β-TeO3, C_O, reservoirs: phases into which the host would decompose by r2SCAN with HSE06 band edges => formation energy in the +2 charge state with the Fermi level at the valence band maximum 1.81 eV
wurtzite-derived Mg2SbN3 (Cmc21), O on N's site, site 8b at 0.16 0.17 0.39, in equilibrium with the phases into which the crystal would decompose by r2SCAN with HSE06 band edges (remark: further charges may be stable) => formation energy in the +1 charge state with the Fermi level at the valence band maximum -0.55 eV
NbCuO3 (C2/m, monoclinic), C_O, Wyckoff 4i, x = 0.13, y = 0, z = 0.44, growth conditions giving the defect its lowest formation energy by r2SCAN with HSE06 band edges => formation energy in the +4 charge state with the Fermi level at the valence band maximum 3.26 eV, formation energy in the +3 charge state with the Fermi level at the valence band maximum 4.04 eV, formation energy in the +2 charge state with the Fermi level at the valence band maximum 5.01 eV, formation energy in the 0 charge state with the Fermi level at the valence band maximum 7.51 eV, formation energy in the -2 charge state with the Fermi level at the valence band maximum 8.73 eV
beta-Ga2O3, Pb_Ga, Wyckoff 4i, x = 0.34, y = 0, z = 0.19, growth conditions giving the defect its lowest formation energy by r2SCAN with HSE06 band edges => formation energy in the +1 charge state with the Fermi level at the valence band maximum -1.08 eV
La2Ti2O7 (P21), Nb on Ti's site, site 2a at 0.42 0.55 0.17, in the growth that favours it most by r2SCAN with HSE06 band edges (remark: further charges may be stable) => formation energy in the +1 charge state with the Fermi level at the valence band maximum -3.79 eV
m-VLaO4, La_V, at the allowed chemical potentials that minimize its formation energy by r2SCAN with HSE06 band edges => formation energy in the +4 charge state with the Fermi level at the valence band maximum -2.54 eV, formation energy in the +3 charge state with the Fermi level at the valence band maximum -0.93 eV, formation energy in the +1 charge state with the Fermi level at the valence band maximum 1.69 eV, formation energy in the -1 charge state with the Fermi level at the valence band maximum 6.36 eV, formation energy in the -2 charge state with the Fermi level at the valence band maximum 8.35 eV
V2O3(SeO4)2 (C2/c), Dy on V's site, in equilibrium with the phases into which the crystal would decompose by r2SCAN with HSE06 band edges => formation energy in the +2 charge state with the Fermi level at the valence band maximum -0.14 eV, formation energy in the +1 charge state with the Fermi level at the valence band maximum 0.20 eV, formation energy in the -1 charge state with the Fermi level at the valence band maximum 5.86 eV, formation energy in the -2 charge state with the Fermi level at the valence band maximum 7.72 eV
geikielite (TiMgO3) (R-3, rhombohedral), O_i, at the allowed chemical potentials that minimize its formation energy by r2SCAN with HSE06 band edges (remark: further charges may be stable) => formation energy in the +4 charge state with the Fermi level at the valence band maximum -0.32 eV, formation energy in the +3 charge state with the Fermi level at the valence band maximum -0.15 eV, formation energy in the +2 charge state with the Fermi level at the valence band maximum 0.77 eV